bare Co(0001) slab, surface Co atom (bonded to H and 9 Co, and to Si of the adsorbate; 0.1 Å above the adsorbate-free surface's top heavy atom) beside the adsorbed product of the step SiH2Cl* → SiH2* + Cl* (earlier: SiH2Cl2 dissociates at its bond to Cl), θ = 1.19 nm⁻²; PBEsol ΔSCF on r2SCAN+rVV10 geometries (remark: its lab check passed, but had no case like this; the product may have lower forms; about the mean of a spin-split line); binding energy offset of the cobalt 2p3/2 photoemission peak from the substrate's own peak: -0.02 eV